Calculated properties

| formula | symmetry | functional | calculated energy band gap [eV] |
|---|---|---|---|
| monoclinic Ca2TiRuO6 | P2_1/c | DFT (r2SCAN) | 0.0 |